According to r2SCAN+SOC, a (010)-oriented SrCaAuAl surface (Amm2) (6.5 Å thin film) has a calculated E_gap of 0.0 eV.